Computed values

low-cristobalite SiO2 (101) facet terminated by single silanols at 4.9/nm², Co atom (in C2CoNO3; bonded to N and 2 C, and to O of the surface) of the adsorbed product of the step Co(CO)3(NO) → Co(CO)2(NO)* + CO, adsorption density 0.61 nm⁻² by r2SCAN+rVV10 (remark: the product may have lower forms) -> interatomic distance between bonded Co and N atoms 1.62 Å, shortest Co–C bond length 1.76 Å, maximum Co–C bond length 1.77 Å, cobalt–oxygen bond distance to the surface 2.09 Å, height along the surface normal, measured from the adsorbate-free slab's topmost heavy atom 1.3 Å